| Crystal | System | Method | Remark | Result |
|---|---|---|---|---|
| the reaction Ru(PhEt)(chd)* + O* → Ru(cyclo[CH2CHCHCHCHCH])(PhEt)* + OH* on Ru(10-15) | PhEt: ethylbenzene, chd: 1,3-cyclohexadiene | harmonic transition-state theory on r2SCAN+rVV10//rev-vdW-DF2 | the same calculation in rev-vdW-DF2 missed its lab check on barriers; a bond is so stretched that an adsorbate may be little more than its pieces; the barrier may be far too high, as the path may not begin at the reactant's lowest pose | common logarithm of the rate constant of the forward reaction in s⁻¹ per site, at 200 °C and unit coverages -2.1; common logarithm of the rate constant of the forward reaction in s⁻¹ per site, at 300 °C and unit coverages 0.6; common logarithm of the rate constant of the forward reaction in s⁻¹ per site, at 400 °C and unit coverages 2.4 |
| dissociation of adsorbed Ir(C2H5)Cl2 into adsorbed Ir(C2H4)Cl2 and H on Ir(111) | - | harmonic transition-state theory on r2SCAN+rVV10//rev-vdW-DF2 | the same calculation in rev-vdW-DF2 missed its lab check on barriers; further bonds break past the saddle | log10 k_f(200 °C) in s⁻¹ 13.0; log10 k_f(300 °C) in s⁻¹ 13.1; log10 k_f(400 °C) in s⁻¹ 13.1; common logarithm of the rate constant of the back reaction in s⁻¹ per site, at 300 °C and unit coverages 9.2 |
| reaction Mo(CH2CHCH2)(Cp)* → Mo(Cp)* + CH2CHCH2* on Mo(321) | - | harmonic transition-state theory on RPBE//rev-vdW-DF2 | - | log10 k_f(200 °C) in s⁻¹ 4.0; log10 k_f(300 °C) in s⁻¹ 5.7; log10 k_f(400 °C) in s⁻¹ 7.0; common logarithm of the rate constant of the back reaction in s⁻¹ per site, at 300 °C and unit coverages 3.0 |
| the reaction Rh(CH2CHCHCH2)(Cp)* → Rh(CH2CHCCH2)(Cp)* + H* on Rh(211) precovered with 11.2 H per nm² | 1.78 nm² cell | harmonic transition-state theory on optB88-vdW//rev-vdW-DF2 | the same calculation in rev-vdW-DF2 missed its lab check on clean surfaces' barriers; may be too fast, as any rise to the separated fragments isn't counted | log10 k_f(200 °C) in s⁻¹ 8.3; log10 k_f(300 °C) in s⁻¹ 9.2; log10 k_f(400 °C) in s⁻¹ 9.8; base-10 logarithm of the reaction probability per incident gas molecule at 300 °C, if not blocked by the layer 0.0 |